Nb2Zr2CN3 (space group R3m), (11-20) slab, 6.4 Å thick by r²SCAN+D3(BJ)-ATM => average DOS within approximately ±0.2 eV of the Fermi level 0.418 states/eV per atom
SnPd2Ca (space group Pmmn) by r²SCAN => average DOS within approximately ±0.2 eV of the Fermi level 0.398 states/eV per atom
InSnAgSe3 (space group Cmcm), (010) slab, 13.4 Å thick by PBEsol => E_surf 0.21 J/m²
Zn3S2Te (space group P3m1), (11-20) slab, 5.9 Å thick by HSE06 => computed Eg (direct) 2.968 eV